Relaxed structures from a DFT study of Co on Hf's site in HfZrO4 (P-1)

They can include metastable forms and reference structures, such as a clean host or a free molecule. Learned potentials proposed many of the starting structures, and made any amorphous part.

A periodic cell (CoHf11O48Zr12, charge +2, net moment 3 μB), relaxed in DD-RSH-CAM with forces of up to 0.22 eV/Å left:
72
Lattice="-6.0065 5.1987 -5.2178 -6.0416 -5.2094 -5.2139 -3.3502 0.0228 10.493" pbc="T T T"
O -8.582 -0.892 -7.1
Zr -10.24 0.173 -6.695
Hf -7.361 -2.4 -6.284
Hf -7.374 2.758 -6.326
O -9.051 1.648 -5.985
O -10.939 -1.284 -5.336
O -6.223 -3.963 -5.077
O -6.227 1.206 -5.1
O -11.369 1.267 -5.057
O -8.139 -1.687 -4.479
O -8.132 3.489 -4.483
Hf -9.831 -2.818 -4.109
Hf -9.789 2.349 -4.12
Zr -6.886 -0.291 -3.679
Zr -12.07 -0.207 -3.661
O -8.574 0.895 -3.363
O -5.408 -1.545 -2.729
O -10.512 -1.333 -2.707
O -5.358 3.822 -2.747
O -5.762 1.274 -2.462
O -10.89 1.36 -2.462
O -6.017 -4.03 -2.292
O -2.525 -0.955 -1.91
O -12.814 -0.868 -1.764
O -7.682 -0.91 -1.81
O -7.646 4.298 -1.836
Zr -14.556 0.116 -1.468
Zr -9.34 0.221 -1.507
Zr -4.195 0.193 -1.508
Hf -6.451 2.806 -1.083
Hf -6.469 -2.317 -1.009
O -3.016 1.674 -0.774
O -8.135 -3.49 -0.691
O -8.182 1.715 -0.727
O -10.06 -1.206 -0.065
O -4.895 -1.246 -0.09
O -5.35 1.285 0.161
O -10.55 1.353 0.18
O -12.394 -1.655 0.823
O -7.228 -1.626 0.827
O -7.218 3.532 0.801
Hf -8.905 -2.757 1.149
Hf -8.886 2.389 1.138
Zr -0.924 -0.272 1.466
Zr -11.189 -0.196 1.542
Zr -5.997 -0.172 1.569
O -2.581 0.921 1.85
O -13.118 1.072 1.829
O -7.702 0.919 1.909
O -7.726 -4.221 1.967
O -9.635 -1.314 2.533
O -4.425 -1.325 2.513
O -9.545 3.893 2.533
O -10.062 -3.866 2.799
O -10.046 1.351 2.765
O -4.886 1.353 2.788
O -6.765 -0.952 3.496
Zr -3.276 0.28 3.728
Zr -8.464 0.224 3.763
Hf -5.402 -2.331 4.092
Hf -5.569 2.843 4.179
O -7.218 -3.469 4.476
O -7.256 1.706 4.492
O -9.161 3.88 5.131
O -9.088 -1.327 5.151
O -4.027 -1.203 5.16
O -4.425 1.357 5.397
O -6.412 -1.614 5.996
Co -8.07 -2.759 6.236
Hf -8.032 2.38 6.359
Zr -5.057 -0.072 6.817
O -6.808 0.9 7.087

A periodic cell (CoHf11O48Zr12, charge -1), relaxed in DD-RSH-CAM with forces of up to 0.16 eV/Å left:
72
Lattice="-6.0065 5.1987 -5.2178 -6.0416 -5.2094 -5.2139 -3.3502 0.0228 10.493" pbc="T T T"
O -8.585 -0.887 -7.077
Zr -10.279 0.274 -6.745
Hf -7.344 -2.387 -6.298
Hf -7.346 2.819 -6.292
O -9.039 1.708 -5.969
O -10.954 -1.261 -5.336
O -6.23 1.232 -5.089
O -6.183 -3.874 -5.025
O -11.336 1.299 -5
O -8.124 -1.684 -4.473
O -8.085 3.521 -4.437
Hf -9.824 -2.815 -4.126
Hf -9.753 2.376 -4.084
Zr -6.854 -0.31 -3.673
Zr -12.056 -0.204 -3.665
O -8.572 0.896 -3.34
O -5.359 -1.478 -2.759
O -10.496 -1.342 -2.719
O -5.352 3.813 -2.735
O -5.787 1.296 -2.46
O -10.898 1.339 -2.415
O -5.986 -4.063 -2.254
O -7.671 -0.951 -1.828
O -12.797 -0.875 -1.777
O -2.528 -0.905 -1.836
O -7.71 4.239 -1.83
Zr -9.332 0.217 -1.483
Zr -4.227 0.188 -1.508
Zr -14.491 0.259 -1.429
Hf -6.457 -2.43 -1.082
Hf -6.459 2.824 -1.076
O -3.013 1.691 -0.776
O -8.207 -3.503 -0.712
O -8.142 1.678 -0.716
O -10.071 -1.254 -0.091
O -4.914 -1.266 -0.113
O -10.477 1.297 0.18
O -5.335 1.279 0.151
O -12.388 -1.69 0.822
O -7.249 -1.685 0.796
O -7.22 3.526 0.804
Hf -8.954 -2.793 1.138
Hf -8.915 2.393 1.138
Zr -6.033 -0.229 1.531
Zr -0.848 -0.161 1.551
Zr -11.272 -0.146 1.565
O -12.974 1.009 1.83
O -7.732 -4.258 1.907
O -7.712 0.924 1.881
O -2.587 0.93 1.856
O -9.627 -1.316 2.533
O -4.468 -1.336 2.505
O -9.576 3.883 2.533
O -10.056 -3.85 2.811
O -10.035 1.367 2.789
O -4.899 1.351 2.768
O -6.77 -0.888 3.407
Zr -8.468 0.223 3.742
Zr -3.325 0.234 3.726
Hf -5.566 -2.363 4.174
Hf -5.569 2.831 4.169
O -7.283 -3.444 4.503
O -7.276 1.722 4.483
O -9.05 -1.306 5.143
O -4.023 -1.256 5.132
O -9.129 3.964 5.145
O -4.481 1.288 5.401
O -6.36 -1.695 6.021
Co -7.938 -2.707 6.06
Hf -8.037 2.386 6.362
Zr -5.168 -0.235 6.775
O -6.842 0.906 7.102

A periodic cell (CoHf11O48Zr12, charge -1, net moment 2 μB), relaxed in DD-RSH-CAM with forces of up to 0.15 eV/Å left:
72
Lattice="-6.0065 5.1987 -5.2178 -6.0416 -5.2094 -5.2139 -3.3502 0.0228 10.493" pbc="T T T"
O -8.57 -0.919 -7.053
Zr -10.257 0.257 -6.749
Hf -7.355 -2.378 -6.295
Hf -7.347 2.822 -6.285
O -9.035 1.707 -5.964
O -10.954 -1.271 -5.332
O -6.236 1.286 -5.079
O -6.153 -3.859 -5.043
O -11.342 1.291 -5.011
O -8.139 -1.701 -4.448
O -8.092 3.528 -4.433
Hf -9.829 -2.823 -4.123
Hf -9.764 2.382 -4.091
Zr -6.877 -0.285 -3.688
Zr -12.055 -0.209 -3.669
O -8.585 0.9 -3.347
O -5.366 -1.416 -2.74
O -10.502 -1.343 -2.721
O -5.352 3.816 -2.73
O -5.789 1.312 -2.461
O -10.907 1.344 -2.423
O -5.95 -4.024 -2.296
O -12.801 -0.878 -1.777
O -7.68 -0.944 -1.825
O -2.532 -0.907 -1.841
O -7.692 4.259 -1.822
Zr -9.341 0.214 -1.485
Zr -4.24 0.184 -1.514
Zr -14.504 0.237 -1.445
Hf -6.453 -2.419 -1.091
Hf -6.458 2.821 -1.074
O -3.017 1.678 -0.764
O -8.197 -3.501 -0.723
O -8.152 1.691 -0.727
O -10.056 -1.266 -0.103
O -4.911 -1.272 -0.109
O -5.348 1.27 0.149
O -10.475 1.294 0.178
O -12.371 -1.708 0.822
O -7.24 -1.693 0.795
O -7.223 3.521 0.804
Hf -8.948 -2.794 1.131
Hf -8.916 2.389 1.137
Zr -6.038 -0.229 1.538
Zr -11.242 -0.175 1.576
Zr -0.843 -0.159 1.557
O -7.737 -4.267 1.9
O -12.907 0.901 1.887
O -7.717 0.917 1.866
O -2.582 0.925 1.858
O -9.611 -1.329 2.521
O -4.466 -1.337 2.512
O -9.577 3.879 2.535
O -10.06 -3.858 2.81
O -4.899 1.35 2.769
O -10.034 1.368 2.793
O -6.775 -0.892 3.417
Zr -8.479 0.238 3.746
Zr -3.324 0.241 3.726
Hf -5.55 -2.359 4.166
Hf -5.568 2.831 4.167
O -7.259 -3.472 4.49
O -7.277 1.726 4.48
O -4.026 -1.252 5.139
O -9.173 -1.204 5.107
O -9.133 3.979 5.151
O -4.473 1.285 5.4
O -6.363 -1.709 6.014
Co -7.94 -2.735 6.097
Hf -8.031 2.395 6.366
Zr -5.162 -0.22 6.786
O -6.841 0.906 7.097

A periodic cell (CoHf11O48Zr12, charge -1, net moment 4 μB), relaxed in DD-RSH-CAM with forces of up to 0.14 eV/Å left:
72
Lattice="-6.0065 5.1987 -5.2178 -6.0416 -5.2094 -5.2139 -3.3502 0.0228 10.493" pbc="T T T"
O -8.574 -0.902 -7.059
Zr -10.269 0.26 -6.738
Hf -7.35 -2.38 -6.294
Hf -7.343 2.825 -6.288
O -9.04 1.709 -5.971
O -10.951 -1.268 -5.331
O -6.233 1.274 -5.082
O -6.158 -3.86 -5.028
O -11.34 1.289 -5.016
O -8.133 -1.699 -4.449
O -8.086 3.521 -4.432
Hf -9.825 -2.823 -4.121
Hf -9.763 2.382 -4.09
Zr -6.875 -0.283 -3.681
Zr -12.055 -0.214 -3.672
O -8.58 0.896 -3.351
O -5.366 -1.419 -2.722
O -10.494 -1.348 -2.72
O -5.349 3.821 -2.729
O -5.79 1.31 -2.461
O -10.899 1.338 -2.432
O -5.95 -4.014 -2.296
O -12.801 -0.899 -1.796
O -7.677 -0.937 -1.82
O -2.533 -0.906 -1.838
O -7.69 4.26 -1.823
Zr -9.344 0.214 -1.487
Zr -4.236 0.189 -1.51
Zr -14.478 0.252 -1.445
Hf -6.458 -2.417 -1.079
Hf -6.459 2.819 -1.077
O -3.016 1.687 -0.768
O -8.207 -3.493 -0.73
O -8.155 1.691 -0.732
O -10.061 -1.261 -0.097
O -4.909 -1.27 -0.103
O -10.48 1.294 0.181
O -5.346 1.272 0.15
O -12.378 -1.693 0.82
O -7.241 -1.694 0.802
O -7.218 3.513 0.798
Hf -8.948 -2.798 1.135
Hf -8.917 2.392 1.135
Zr -6.037 -0.228 1.54
Zr -11.241 -0.17 1.569
Zr -0.844 -0.159 1.551
O -7.744 -4.287 1.871
O -12.938 0.945 1.868
O -7.719 0.917 1.87
O -2.587 0.917 1.853
O -9.62 -1.32 2.521
O -4.468 -1.338 2.508
O -9.585 3.87 2.526
O -10.053 -3.852 2.815
O -4.899 1.349 2.771
O -10.038 1.362 2.794
O -6.775 -0.889 3.415
Zr -8.475 0.232 3.747
Zr -3.326 0.233 3.728
Hf -5.57 -2.375 4.157
Hf -5.567 2.831 4.166
O -7.236 -3.5 4.443
O -7.275 1.722 4.484
O -4.032 -1.255 5.138
O -9.14 -1.232 5.13
O -9.13 3.979 5.148
O -4.474 1.285 5.402
O -6.384 -1.689 6.02
Co -7.937 -2.735 6.165
Hf -8.033 2.395 6.367
Zr -5.157 -0.221 6.784
O -6.838 0.913 7.103

A periodic cell (CoHf11O48Zr12, charge +1, net moment 4 μB), relaxed in DD-RSH-CAM with forces of up to 0.20 eV/Å left:
72
Lattice="-6.0065 5.1987 -5.2178 -6.0416 -5.2094 -5.2139 -3.3502 0.0228 10.493" pbc="T T T"
O -8.579 -0.894 -7.101
Zr -10.313 0.177 -6.651
Hf -7.405 -2.387 -6.297
Hf -7.342 2.818 -6.295
O -9.056 1.687 -6.039
O -10.96 -1.3 -5.307
O -6.267 -3.894 -5.057
O -6.223 1.273 -5.095
O -11.343 1.253 -5.02
O -8.165 -1.694 -4.468
O -8.104 3.507 -4.461
Hf -9.84 -2.843 -4.103
Hf -9.779 2.388 -4.126
Zr -6.915 -0.259 -3.713
Zr -12.065 -0.229 -3.643
O -8.599 0.896 -3.373
O -5.373 -1.494 -2.838
O -10.496 -1.359 -2.698
O -5.326 3.826 -2.712
O -5.774 1.29 -2.477
O -10.906 1.328 -2.438
O -5.898 -4.048 -2.318
O -2.53 -0.93 -1.893
O -12.785 -0.863 -1.757
O -7.641 -0.93 -1.833
O -7.697 4.235 -1.824
Zr -9.324 0.205 -1.503
Zr -4.219 0.18 -1.529
Zr -14.474 0.249 -1.402
Hf -6.447 -2.445 -1.109
Hf -6.47 2.789 -1.07
O -3.047 1.675 -0.781
O -8.169 -3.521 -0.723
O -8.168 1.685 -0.726
O -4.899 -1.294 -0.161
O -10.02 -1.249 -0.077
O -10.507 1.306 0.179
O -5.357 1.251 0.156
O -7.197 -1.701 0.803
O -12.375 -1.622 0.827
O -7.227 3.508 0.81
Hf -8.876 -2.794 1.127
Hf -8.917 2.4 1.14
Zr -6.027 -0.214 1.542
Zr -11.08 -0.239 1.56
Zr -0.871 -0.185 1.551
O -7.721 -4.264 1.931
O -7.726 0.898 1.882
O -2.594 0.905 1.866
O -12.874 1.103 1.893
O -4.483 -1.359 2.495
O -9.588 -1.331 2.517
O -9.547 3.892 2.55
O -10.051 -3.851 2.805
O -4.905 1.337 2.777
O -10.051 1.363 2.773
O -6.763 -0.891 3.506
Zr -3.327 0.223 3.727
Zr -8.453 0.261 3.757
Hf -5.55 -2.423 4.12
Hf -5.553 2.84 4.171
O -7.262 1.753 4.485
O -7.301 -3.444 4.588
O -9.176 -1.231 5.106
O -4.087 -1.256 5.161
O -9.124 3.969 5.172
O -4.435 1.326 5.398
O -6.444 -1.62 6.041
Co -8.165 -2.629 6.137
Hf -8.023 2.41 6.361
Zr -5.037 -0.089 6.84
O -6.806 0.908 7.072

A periodic cell (CoHf11O48Zr12, charge +3, net moment 4 μB), relaxed in DD-RSH-CAM with forces of up to 0.23 eV/Å left:
72
Lattice="-6.0065 5.1987 -5.2178 -6.0416 -5.2094 -5.2139 -3.3502 0.0228 10.493" pbc="T T T"
O -8.568 -0.922 -7.089
Zr -10.249 0.173 -6.737
Hf -7.35 -2.334 -6.293
Hf -7.349 2.788 -6.331
O -9.044 1.672 -6.027
O -10.953 -1.284 -5.332
O -6.236 -4.011 -5.175
O -11.369 1.25 -5.097
O -6.23 1.326 -5.11
O -8.149 -1.665 -4.453
O -8.139 3.516 -4.496
Co -4.827 -3.436 -4.153
Hf -9.799 2.377 -4.193
Hf -9.817 -2.795 -4.091
Zr -6.957 -0.161 -3.789
Zr -12.057 -0.228 -3.686
O -8.585 0.91 -3.412
O -5.034 -1.225 -2.826
O -10.483 -1.337 -2.705
O -5.381 3.873 -2.732
O -5.813 -3.838 -2.494
O -10.849 1.323 -2.524
O -5.748 1.334 -2.465
O -7.505 -0.911 -1.892
O -2.492 -0.889 -1.883
O -12.771 -0.852 -1.765
O -7.722 4.25 -1.832
Zr -14.528 0.083 -1.535
Zr -9.291 0.176 -1.521
Zr -4.163 0.318 -1.438
Hf -6.466 2.81 -1.075
Hf -6.493 -2.454 -1.025
O -8.145 -3.537 -0.698
O -8.179 1.691 -0.746
O -2.968 1.706 -0.714
O -4.911 -1.269 -0.186
O -9.981 -1.254 -0.105
O -10.525 1.295 0.108
O -5.332 1.288 0.168
O -12.333 -1.692 0.807
O -7.193 -1.693 0.809
O -7.259 3.534 0.791
Hf -8.89 -2.771 1.144
Hf -8.912 2.358 1.121
Zr -0.973 -0.275 1.532
Zr -11.115 -0.239 1.536
Zr -6.019 -0.188 1.527
O -12.856 0.853 1.829
O -7.691 -4.236 1.948
O -7.703 0.893 1.867
O -2.577 0.943 1.905
O -9.582 -1.332 2.516
O -4.433 -1.334 2.464
O -9.528 3.893 2.53
O -10.025 1.361 2.745
O -10.04 -3.854 2.759
O -4.901 1.334 2.783
O -6.773 -0.999 3.507
Zr -3.344 0.261 3.733
Zr -8.452 0.235 3.758
Hf -5.404 -2.405 3.978
Hf -5.552 2.823 4.176
O -7.242 1.705 4.49
O -7.165 -3.424 4.595
O -9.251 -1.152 5.096
O -9.128 3.917 5.141
O -4.286 -1.25 5.232
O -4.409 1.339 5.384
Hf -8.018 2.435 6.351
O -7.527 -1.65 6.819
Zr -5.066 -0.003 6.881
O -6.787 0.961 7.117

A periodic cell (CoHf11O48Zr12, net moment 3 μB), relaxed in DD-RSH-CAM with forces of up to 0.13 eV/Å left:
72
Lattice="-6.0065 5.1987 -5.2178 -6.0416 -5.2094 -5.2139 -3.3502 0.0228 10.493" pbc="T T T"
O -8.582 -0.894 -7.077
Zr -10.288 0.24 -6.747
Hf -7.366 -2.379 -6.301
Hf -7.375 2.792 -6.286
O -9.062 1.693 -5.982
O -10.952 -1.266 -5.338
O -6.123 -3.886 -5.073
O -6.241 1.255 -5.088
O -11.356 1.281 -5.017
O -8.142 -1.695 -4.464
O -8.099 3.516 -4.435
Hf -9.835 -2.816 -4.122
Hf -9.768 2.375 -4.096
Zr -6.886 -0.282 -3.693
Zr -12.059 -0.202 -3.654
O -8.576 0.893 -3.356
O -5.343 -1.435 -2.747
O -10.513 -1.33 -2.716
O -5.347 3.828 -2.735
O -5.792 1.309 -2.46
O -10.879 1.363 -2.43
O -5.928 -3.994 -2.334
O -12.831 -0.894 -1.777
O -7.67 -0.946 -1.834
O -2.53 -0.91 -1.842
O -7.68 4.269 -1.829
Zr -14.579 0.147 -1.479
Zr -9.332 0.21 -1.492
Zr -4.233 0.193 -1.504
Hf -6.453 -2.419 -1.077
Hf -6.458 2.823 -1.077
O -3.022 1.685 -0.767
O -8.176 -3.512 -0.696
O -8.154 1.693 -0.72
O -4.911 -1.273 -0.103
O -10.069 -1.245 -0.095
O -10.489 1.316 0.175
O -5.349 1.272 0.151
O -12.385 -1.699 0.821
O -7.252 -1.668 0.781
O -7.225 3.539 0.807
Hf -8.948 -2.783 1.139
Hf -8.897 2.38 1.145
Zr -6.036 -0.231 1.535
Zr -0.849 -0.164 1.542
Zr -11.241 -0.174 1.56
O -12.939 0.965 1.809
O -7.704 0.916 1.887
O -2.571 0.939 1.858
O -7.721 -4.214 1.971
O -9.624 -1.328 2.527
O -4.448 -1.319 2.513
O -9.574 3.882 2.539
O -10.079 -3.866 2.805
O -10.033 1.359 2.788
O -4.895 1.353 2.77
O -6.802 -0.977 3.403
Zr -3.303 0.263 3.723
Zr -8.479 0.22 3.751
Hf -5.452 -2.313 4.152
Hf -5.577 2.826 4.171
O -7.164 -3.549 4.489
O -7.268 1.692 4.491
O -9.144 -1.249 5.133
O -4.004 -1.23 5.146
O -9.15 3.936 5.15
O -4.466 1.304 5.398
O -6.384 -1.674 6.001
Co -7.969 -2.674 6.266
Hf -8.042 2.388 6.366
Zr -5.178 -0.2 6.781
O -6.846 0.91 7.107

A periodic cell (CoHf11O48Zr12, net moment 5 μB), relaxed in DD-RSH-CAM with forces of up to 0.17 eV/Å left:
72
Lattice="-6.0065 5.1987 -5.2178 -6.0416 -5.2094 -5.2139 -3.3502 0.0228 10.493" pbc="T T T"
O -8.575 -0.895 -7.101
Zr -10.306 0.192 -6.642
Hf -7.378 -2.391 -6.292
Hf -7.346 2.826 -6.29
O -9.059 1.698 -6.029
O -10.954 -1.289 -5.304
O -6.229 1.292 -5.088
O -6.186 -3.832 -5.015
O -11.338 1.263 -5.009
O -8.155 -1.682 -4.463
O -8.096 3.513 -4.443
Hf -9.829 -2.838 -4.103
Hf -9.777 2.396 -4.102
Zr -6.903 -0.258 -3.692
Zr -12.061 -0.23 -3.645
O -8.599 0.902 -3.362
O -5.38 -1.436 -2.777
O -10.489 -1.352 -2.697
O -5.317 3.841 -2.715
O -5.792 1.317 -2.47
O -10.905 1.337 -2.429
O -5.905 -4.05 -2.286
O -12.807 -0.912 -1.792
O -7.666 -0.93 -1.828
O -2.542 -0.906 -1.843
O -7.689 4.246 -1.833
Zr -9.344 0.216 -1.496
Zr -4.235 0.193 -1.514
Zr -14.477 0.262 -1.422
Hf -6.455 -2.427 -1.103
Hf -6.475 2.803 -1.071
O -3.024 1.682 -0.76
O -8.19 -3.518 -0.733
O -8.157 1.685 -0.736
O -10.035 -1.279 -0.079
O -4.913 -1.285 -0.127
O -10.473 1.266 0.182
O -5.345 1.262 0.15
O -7.228 -1.71 0.79
O -12.39 -1.613 0.817
O -7.225 3.509 0.796
Hf -8.912 -2.837 1.127
Hf -8.923 2.4 1.132
Zr -6.042 -0.235 1.533
Zr -11.078 -0.251 1.56
Zr -0.853 -0.159 1.555
O -7.733 -4.3 1.888
O -7.724 0.918 1.877
O -2.581 0.917 1.861
O -12.913 1.061 1.861
O -9.589 -1.343 2.519
O -4.472 -1.339 2.497
O -9.592 3.857 2.533
O -10.048 -3.859 2.822
O -10.056 1.342 2.783
O -4.9 1.345 2.775
O -6.78 -0.896 3.415
Zr -3.335 0.216 3.726
Zr -8.452 0.261 3.752
Hf -5.586 -2.388 4.161
Hf -5.557 2.831 4.168
O -7.25 -3.501 4.474
O -7.256 1.728 4.503
O -4.042 -1.27 5.138
O -9.164 -1.204 5.112
O -9.135 3.995 5.163
O -4.463 1.283 5.405
O -6.39 -1.675 6.023
Co -8.024 -2.57 6.122
Hf -8.028 2.411 6.371
Zr -5.147 -0.212 6.793
O -6.824 0.939 7.111

A periodic cell (CoHf11O48Zr12, charge +2, net moment 5 μB), relaxed in DD-RSH-CAM with forces of up to 0.18 eV/Å left:
72
Lattice="-6.0065 5.1987 -5.2178 -6.0416 -5.2094 -5.2139 -3.3502 0.0228 10.493" pbc="T T T"
O -8.55 -0.916 -7.07
Zr -10.232 0.199 -6.724
Hf -7.324 -2.33 -6.284
Hf -7.315 2.82 -6.321
O -9.029 1.699 -6.019
O -10.946 -1.28 -5.325
O -6.281 -3.99 -5.136
O -11.358 1.258 -5.095
O -6.229 1.355 -5.097
O -8.118 3.52 -4.476
O -8.131 -1.675 -4.435
Hf -9.8 2.399 -4.178
Hf -9.809 -2.792 -4.089
Zr -6.958 -0.148 -3.791
Zr -12.047 -0.247 -3.696
O -8.6 0.91 -3.41
O -5.081 -1.229 -2.834
O -10.458 -1.342 -2.705
O -5.372 3.875 -2.72
O -5.792 -3.84 -2.493
O -10.874 1.312 -2.514
O -5.747 1.34 -2.465
O -7.495 -0.899 -1.883
O -2.501 -0.882 -1.865
O -12.764 -0.909 -1.812
O -7.72 4.264 -1.821
Zr -14.442 0.179 -1.5
Zr -9.291 0.187 -1.514
Zr -4.164 0.327 -1.438
Hf -6.468 2.817 -1.076
Hf -6.494 -2.471 -1.036
O -8.172 1.699 -0.76
O -8.168 -3.528 -0.741
O -2.975 1.727 -0.728
O -4.908 -1.263 -0.186
O -9.975 -1.273 -0.11
O -10.486 1.256 0.115
O -5.327 1.297 0.164
O -12.322 -1.693 0.811
O -7.19 -1.718 0.808
O -7.263 3.53 0.772
Hf -8.893 -2.785 1.127
Hf -8.935 2.376 1.117
Zr -11.102 -0.242 1.543
Zr -6.029 -0.2 1.537
Zr -0.951 -0.243 1.542
O -7.718 0.903 1.843
O -7.694 -4.272 1.885
O -12.826 0.851 1.863
O -2.608 0.918 1.895
O -4.461 -1.353 2.484
O -9.57 -1.334 2.511
O -9.522 3.9 2.537
O -10.018 -3.842 2.768
O -4.911 1.334 2.775
O -10.025 1.373 2.753
O -6.764 -0.919 3.468
Zr -3.381 0.216 3.723
Zr -8.442 0.251 3.749
Hf -5.564 -2.495 4.012
Hf -5.543 2.819 4.171
O -7.237 -3.486 4.529
O -7.243 1.718 4.497
O -9.257 -1.109 5.092
O -9.099 3.953 5.156
O -4.392 -1.304 5.256
O -4.401 1.302 5.379
Co -8.109 -3.442 6.262
Hf -8.01 2.438 6.357
O -7.543 -1.661 6.85
Zr -5.038 -0.023 6.898
O -6.781 0.946 7.116

A periodic cell (CoHf11O48Zr12, charge +3, net moment 6 μB), relaxed in HSE06 with forces of up to 0.32 eV/Å left:
72
Lattice="-6.0065 5.1987 -5.2178 -6.0416 -5.2094 -5.2139 -3.3502 0.0228 10.493" pbc="T T T"
O -8.55 -0.881 -7.07
Zr -10.262 0.181 -6.73
Hf -7.344 -2.32 -6.29
Hf -7.338 2.798 -6.323
O -9.062 1.707 -6.061
O -10.936 -1.28 -5.322
O -6.278 -4.004 -5.187
O -11.38 1.246 -5.103
O -6.238 1.328 -5.112
O -8.116 3.492 -4.46
O -8.128 -1.69 -4.423
Hf -9.803 2.379 -4.193
Hf -9.819 -2.792 -4.088
Zr -6.946 -0.166 -3.781
Zr -12.049 -0.23 -3.683
O -8.602 0.885 -3.44
O -5.012 -1.238 -2.832
O -10.469 -1.343 -2.693
O -5.357 3.874 -2.718
O -5.818 -3.835 -2.505
O -10.862 1.319 -2.533
O -5.76 1.336 -2.473
O -7.487 -0.89 -1.865
O -2.477 -0.859 -1.841
O -7.699 4.278 -1.802
O -12.752 -0.817 -1.727
Zr -14.531 0.112 -1.525
Zr -9.29 0.176 -1.528
Zr -4.164 0.327 -1.434
Hf -6.461 2.814 -1.073
Hf -6.492 -2.461 -1.028
O -8.192 1.716 -0.768
O -8.169 -3.514 -0.734
O -2.992 1.749 -0.746
O -4.901 -1.264 -0.181
O -9.963 -1.255 -0.096
O -10.526 1.28 0.104
O -5.348 1.292 0.16
O -12.312 -1.713 0.838
O -7.179 -1.726 0.834
O -7.24 3.508 0.82
Hf -8.901 -2.784 1.138
Hf -8.916 2.362 1.123
Zr -0.958 -0.261 1.541
Zr -11.089 -0.242 1.534
Zr -6.017 -0.194 1.527
O -12.863 0.839 1.78
O -7.722 0.868 1.845
O -7.712 -4.27 1.909
O -2.602 0.917 1.877
O -9.56 -1.336 2.527
O -4.427 -1.341 2.477
O -9.516 3.889 2.538
O -10.043 1.367 2.74
O -10.058 -3.836 2.755
O -4.926 1.33 2.774
O -6.769 -0.983 3.534
Zr -3.356 0.246 3.731
Zr -8.465 0.242 3.761
Hf -5.421 -2.43 3.99
Hf -5.546 2.824 4.178
O -7.201 -3.409 4.546
O -7.257 1.732 4.466
O -9.233 -1.151 5.112
O -4.285 -1.269 5.24
O -9.111 3.932 5.161
O -4.428 1.324 5.371
Co -8.176 -3.41 6.29
Hf -8.02 2.438 6.355
O -7.486 -1.691 6.844
Zr -5.069 -0.018 6.883
O -6.806 0.929 7.087

A periodic cell (CoHf11O48Zr12, charge +1, net moment 6 μB), relaxed in HSE06 with forces of up to 0.14 eV/Å left:
72
Lattice="-6.0065 5.1987 -5.2178 -6.0416 -5.2094 -5.2139 -3.3502 0.0228 10.493" pbc="T T T"
O -8.567 -0.882 -7.078
Zr -10.316 0.185 -6.66
Hf -7.393 -2.386 -6.295
Hf -7.34 2.816 -6.295
O -9.066 1.703 -6.057
O -10.948 -1.294 -5.3
O -6.251 -3.885 -5.064
O -6.239 1.272 -5.102
O -11.353 1.261 -5.025
O -8.151 -1.713 -4.446
O -8.094 3.494 -4.445
Hf -9.843 -2.838 -4.106
Hf -9.782 2.39 -4.122
Zr -6.908 -0.261 -3.706
Zr -12.058 -0.224 -3.645
O -8.61 0.877 -3.395
O -5.358 -1.497 -2.82
O -10.48 -1.358 -2.69
O -5.314 3.827 -2.708
O -5.791 1.296 -2.483
O -10.916 1.333 -2.443
O -5.917 -4.04 -2.321
O -2.525 -0.916 -1.875
O -7.626 -0.911 -1.809
O -7.688 4.252 -1.808
O -12.773 -0.844 -1.739
Zr -9.327 0.206 -1.502
Zr -4.228 0.189 -1.527
Zr -14.486 0.243 -1.411
Hf -6.444 -2.441 -1.1
Hf -6.465 2.795 -1.071
O -3.053 1.686 -0.799
O -8.186 -3.496 -0.744
O -8.179 1.705 -0.746
O -4.889 -1.285 -0.146
O -10.011 -1.248 -0.068
O -5.367 1.254 0.145
O -10.516 1.301 0.176
O -7.188 -1.722 0.829
O -12.375 -1.636 0.844
O -7.211 3.492 0.829
Hf -8.89 -2.797 1.127
Hf -8.914 2.398 1.139
Zr -6.022 -0.215 1.54
Zr -11.086 -0.237 1.564
Zr -0.865 -0.18 1.551
O -2.606 0.892 1.844
O -7.741 -4.289 1.906
O -7.737 0.877 1.861
O -12.905 1.064 1.861
O -4.463 -1.352 2.505
O -9.577 -1.334 2.531
O -9.541 3.88 2.556
O -10.07 -3.855 2.799
O -4.919 1.343 2.77
O -10.061 1.361 2.769
O -6.75 -0.876 3.52
Zr -3.33 0.225 3.727
Zr -8.46 0.256 3.758
Hf -5.533 -2.412 4.126
Hf -5.551 2.841 4.173
O -7.301 -3.43 4.544
O -7.278 1.768 4.465
O -9.166 -1.232 5.121
O -4.067 -1.256 5.171
O -9.117 3.973 5.176
O -4.454 1.321 5.388
O -6.438 -1.653 6.046
Co -8.115 -2.631 6.159
Hf -8.033 2.407 6.362
Zr -5.05 -0.107 6.829
O -6.827 0.886 7.048
